Computed values

* Cs₄MgAs₂ (space group R-3m): hybrid DFT (HSE06) computed bandgap 0.99 eV
* HgTe (space group F-43m), Sn substituting for Hg, 1 in 16: ωB97X computed widest band gap in the vicinity of the Fermi level 3.956 eV, computed highest occupied to lowest unoccupied eigenvalue gap 3.956 eV; vs measured: undoped HgTe (zincblende, F-43m): band gap 0.0 eV (298 K, zero-gap, direct)
* TiNb₄Mo₅ (space group P4/mmm), (110) face, thickness t = 6.8 Å: HSEsol computed bandgap 0.00 eV
* YNi₂Sb₂ (space group P4/nmm): DFT-PBEsol V/N 18.8 Å3/atom
* IrPd₃Al₄ (space group R3), neutral vacant Ir site (Va(Ir)), 32-site supercell, all Δμ = 0 relative to the elemental phases: DFT (LDA) (remark: doubtful: it includes the strain energy of another functional's geometry) E_f 2.27 eV
* Nb₄SbSe₈ (space group F-43m), (001) face, thickness t = 15.8 Å: optB88-vdW work function φ 5.04 eV
* SrCu₂AsSb (space group P4/nmm), (100) face, thickness t = 4.4 Å: HSEsol computed bandgap 0.00 eV
* CaAgTeI (space group C2/m): rev-vdW-DF2 directionally averaged hole effective mass (harmonic mean) 0.502 m_0
* Cr₄SnS₈ (space group F-43m), (110) face, thickness t = 10.6 Å: DFT (LDA) total magnetic moment per atom 0.82 μB/atom
* Zr₂CoNi (space group P2₁/m): DFT (LDA) mean density of states in a window of roughly ±0.2 eV centred on E_F 0.844 states/eV per atom
* ordered W₀.₅Mo₀.₅RhCo₂ (space group Amm2), neutral Co-on-W antisite defect (Co(W)), 32-atom host supercell: DFT (r2SCAN) mean density of states in a window of roughly ±0.4 eV centred on E_F 0.717 states/eV per atom, spin polarization ratio near the Fermi energy -16.65 %, total spin magnetic moment of the cell 19.62 μ_B, maximum site-projected spin moment 2.185 μ_B
* Ru2Rh (space group P-3m1), neutral Ru vacancy (next to 12 Ru), 54-atom cell, Rh-rich: DFT (r2SCAN) (remark: doubtful) E_f 2.68 eV
* Sr3MgIn (space group Cmcm): SevenNet-l3i5 (machine-learned potential) V/N 38.5 Å3/atom
* fluorite-type PtAl2 (space group Fm-3m), Hg substituting for Al, 1 in 16: DFT-PBEsol mean density of states in a window of roughly ±0.4 eV centred on E_F 0.385 states/eV per atom
* LaLuO₃ (space group P6₃/mmc): SevenNet-l3i5 (machine-learned potential) lowest zone-center optical phonon frequency (negative if imaginary) 57.04 cm^-1
* Ta2WB2 (space group P4/mbm), (100) surface, 9.1 Å film: DFT (r2SCAN) work function φ 4.24 eV